First-principles data

Task: estimate the r²SCAN result for the Zr-Rh compound Zr8Rh (I4/mmm, tetragonal).
Answer: electronic density of states near the Fermi level (within about 0.4 eV) 1.363 states/eV per atom

Q: What does r²SCAN give for a cadmium-for-tin substitution (CdSn) in A15 SnTa3 (12.5% Cd substitution)?
A: The electronic density of states near the Fermi level (within about 0.4 eV) is 0.982 states/eV per atom.

Task: estimate the r2SCAN+D3(BJ) result for Cl substituting for S (site 7 of 7) in Sn2Pt2S7Se (Pm) (1 in 14).
Answer: a-axis length 6.276 Å, unit-cell edge length b 3.625 Å, unit-cell parameter c 11.41 Å, avg. dopant–NN distance (3 neighbors) 2.758 Å and relative change in mean atomic volume 1.755 %

Q: What does GGA-PBEsol give for a tin-for-aluminum substitution (SnAl) in delafossite copper aluminum oxide (R-3m, rhombohedral) (on 1 of 13 sublattice sites)?
A: The computed largest gap near EF is 1.494 eV and the computed E_LUMO − E_HOMO is 0.000 eV.

Q: What does DFT-LDA give for a slab model of the (100) surface of FeSb2O6 (~9 Å thick, outermost O replaced by S)?
A: The largest local magnetic moment (spin contribution) is 3.755 μB.

Q: What does GGA-PBEsol give for Fe substituting for Ni in YNiP (P63/mmc) (1 in 12)?
A: The substitutional energy is 1.17 eV.

Task: estimate the PET-OMat-S (machine-learned potential) result for a neutral tin vacancy defect (VSn) (5-fold site) in Eu-Zn-Sn compound EuZn2Sn2 (P4/nmm, tetragonal) (30-atom supercell, referenced to the pure elements).
Answer: formation enthalpy 0.73 eV

Q: What does HISS give for the (010) surface of lithium iron aluminum oxide (LiFeAl2O6) (C2/m, monoclinic) (4.2 Å thick film) (remark: not the ground state)?
A: The largest local magnetic moment (spin contribution) is 3.135 μB.